First-principles data

We ran r2SCAN on monoclinic La4CuGa (No. 11) and found that its reflectivity at 450 nm is 60 %, its reflectivity at 550 nm is 66 %, its reflectivity at 633 nm is 66 % and its reflectivity at 650 nm is 66 %.

We ran r2SCAN on SrHfZr2N4 (R3m) and found that its reflectivity at 450 nm is 14 %, its reflectivity at 550 nm is 31 %, its reflectivity at 633 nm is 73 % and its reflectivity at 650 nm is 74 %.

When orthorhombic CaPdPtGa5 (No. 44) is calculated with r2SCAN, the reflectivity at 450 nm is 60 %, the reflectivity at 550 nm is 65 %, the reflectivity at 633 nm is 68 % and the reflectivity at 650 nm is 68 %.

We ran r2SCAN+rVV10 on Ba6As3O2 (I4/mmm) and found that its reflectivity at 450 nm is 27 %, its reflectivity at 550 nm is 23 %, its reflectivity at 633 nm is 19 % and its reflectivity at 650 nm is 18 %.

We ran r2SCAN+rVV10 on tetragonal AgAu2SnTe4 (No. 121) and found that its reflectivity at 450 nm is 32 %, its reflectivity at 550 nm is 27 %, its reflectivity at 633 nm is 25 % and its reflectivity at 650 nm is 26 %.

When LiSrMgAu2 (I-4m2) is calculated with r2SCAN, the reflectivity at 450 nm is 61 %, the reflectivity at 550 nm is 76 %, the reflectivity at 633 nm is 71 % and the reflectivity at 650 nm is 69 %.

We ran r2SCAN on tetragonal MgIr4Ge6 (No. 121) and found that its reflectivity at 450 nm is 45 %, its reflectivity at 550 nm is 39 %, its reflectivity at 633 nm is 39 % and its reflectivity at 650 nm is 39 %.

We ran r2SCAN on tetragonal LaRu2B2 (No. 139) and found that its reflectivity at 450 nm is 39 %, its reflectivity at 550 nm is 41 %, its reflectivity at 633 nm is 42 % and its reflectivity at 650 nm is 42 %.

When orthorhombic ScPtIn2 (No. 63) is calculated with r2SCAN, the reflectivity at 450 nm is 52 %, the reflectivity at 550 nm is 52 %, the reflectivity at 633 nm is 54 % and the reflectivity at 650 nm is 55 %.

When tetragonal TiMnGa2 (No. 123) is calculated with r2SCAN, the reflectivity at 450 nm is 45 %, the reflectivity at 550 nm is 47 %, the reflectivity at 633 nm is 50 % and the reflectivity at 650 nm is 50 %.

We ran r2SCAN on orthorhombic YAlGe (No. 63) and found that its reflectivity at 450 nm is 53 %, its reflectivity at 550 nm is 51 %, its reflectivity at 633 nm is 54 % and its reflectivity at 650 nm is 54 %.

We ran r2SCAN on monoclinic ordered Ga0.3Al0.7 (No. 12) and found that its reflectivity at 450 nm is 92 %, its reflectivity at 550 nm is 91 %, its reflectivity at 633 nm is 90 % and its reflectivity at 650 nm is 90 %.

When monoclinic Sr2PdGa2 (No. 12) is calculated with r2SCAN, the reflectivity at 450 nm is 52 %, the reflectivity at 550 nm is 60 %, the reflectivity at 633 nm is 63 % and the reflectivity at 650 nm is 63 %.

When D03 TbMg3 is calculated with r2SCAN, the reflectivity at 450 nm is 49 %, the reflectivity at 550 nm is 61 %, the reflectivity at 633 nm is 53 % and the reflectivity at 650 nm is 54 %.

We ran r2SCAN on tetragonal K2Ga2Sn (No. 139) and found that its reflectivity at 450 nm is 54 %, its reflectivity at 550 nm is 48 %, its reflectivity at 633 nm is 48 % and its reflectivity at 650 nm is 46 %.

When tetragonal TaVW6 (No. 123) is calculated with r2SCAN, the reflectivity at 450 nm is 53 %, the reflectivity at 550 nm is 54 %, the reflectivity at 633 nm is 58 % and the reflectivity at 650 nm is 59 %.